When the (111) surface of TiNi6Ga (P4/mmm) (no spin) is calculated with DFT (PBEsol), the vacuum work function is 4.48 eV.